Simulation summary

HISS run on RhBaTeO6(11-20) surface [P312, no. 149], film thickness 5.2 Å (remark: doubtful: this k-mesh is coarse for a metal) finished: ionization potential (IP) = 7.48 eV
DFT (r2SCAN) run on Sb6S4Te5 [C2/m, no. 12], two-dimensional structure, 1 ML finished: ionization potential (IP) = 5.43 eV
DFT (r2SCAN) run on HgScRbBr6(11-20) surface [P312, no. 149], film thickness 10.6 Å finished: ionization potential (IP) = 7.18 eV
AM05 run on CdHg2Zn2Te5 [C2], (100) surface, 5.0 Å film finished: ionization potential (IP) = 4.83 eV
rev-vdW-DF2 run on Ga2InTe2Se [Cm, no. 8], two-dimensional structure, 1 ML finished: ionization potential (IP) = 5.24 eV
r2SCAN+rVV10 run on Zn2CdMgTe4(11-20) surface [P3m1, no. 156], film thickness 4.4 Å finished: ionization potential (IP) = 5.97 eV
DFT (PBEsol) run on ZnTe(100) surface [P42/mnm, no. 136], film thickness 14.8 Å finished: ionization potential (IP) = 5.27 eV [experiment: ZnTe (cubic): ionisation energy = 5.76 eV (298 K, photoelectric threshold)]
HSEsol+SOC run on AlHg2KS4(010) surface [I222, no. 23], film thickness 11.2 Å finished: ionization potential (IP) = 6.89 eV
DFT (PBEsol) run on Zn3Cd2S4Se(100) surface [Imm2, no. 44], film thickness 7.9 Å finished: ionization potential (IP) = 5.86 eV
DFT (r2SCAN) run on AgCuIn2Se4 [I-42m], (100) surface, 11.8 Å film finished: ionization potential (IP) = 5.73 eV
vdW-DF run on rock salt SrS(110) surface, film thickness 4.2 Å finished: ionization potential (IP) = 4.34 eV
HISS run on Ba3MoO6 [C2/m], (010) surface, 9.1 Å film (remark: doubtful: the cells may differ in a second way, such as a distortion that only some of them made, so their differences needn't come from the stated change) finished: ionization potential (IP) = 6.11 eV
DFT (PBEsol) run on CuCsS(100) surface [Cmcm, no. 63], film thickness 10.5 Å finished: ionization potential (IP) = 2.14 eV
r2SCAN+SOC run on SrRbCl3(100) surface [Pnma, no. 62], film thickness 7.9 Å finished: ionization potential (IP) = 7.10 eV
DFT (r2SCAN) run on HgMg2Se3(010) surface [Cc, no. 9], film thickness 6.4 Å finished: ionization potential (IP) = 6.17 eV
DFT (r2SCAN) run on PtCaH4(100) surface [Immm, no. 71], film thickness 11.6 Å finished: ionization potential (IP) = 5.41 eV